Simulation summary

Crystal	Space group	Case	Functional	Result
PdPtSe2O6	P-1	-	mBJ	hole mass (harmonic mean over directions) 2.735 m_e
NbS2H	R3m	-	r2SCAN meta-GGA	hole mass (harmonic mean over directions) 0.844 m_e
Ti3SnO8	Immm	-	r2SCAN meta-GGA	hole mass (harmonic mean over directions) 1.946 m_e; energy of mixing from SnO2 and TiO2 in the P42/mnm structure 26.30 meV/atom
MgAl2S4	I-42m	-	SCAN	hole mass (harmonic mean over directions) 1.165 m_e
CaAl2Te4	I422	-	DFT (PBEsol)	hole mass (harmonic mean over directions) 0.273 m_e; shear modulus (Hill average) 16.29 GPa; Young's modulus (Hill average) 41.53 GPa; elastic constant C11 38.66 GPa; elastic constant C12 26.52 GPa
HfSeHBr	R3m	sheet, 1 layer	r²SCAN+SOC	hole mass (harmonic mean over directions) 0.513 m_e
Cd3Zn2Te5	Cm	-	r2SCAN meta-GGA	hole mass (harmonic mean over directions) 0.239 m_e
Zn4TeSe3	R-3m	-	r²SCAN+D3(BJ)	hole mass (harmonic mean over directions) 0.391 m_e; energy of mixing from ZnTe and ZnSe in the R-3m structure 7.125 meV/atom